Calculated properties

Within r2SCAN, Sc solute at the (10-12)[1-210] symmetrical tilt grain boundary in hcp Ru (segregation site: most open Ru, boundary area per solute atom = 0.69 nm²) (remark: this method missed its lab check) is found to have a ΔE_seg (bulk Ru substitutional reference, negative = exothermic segregation) of -0.85 eV.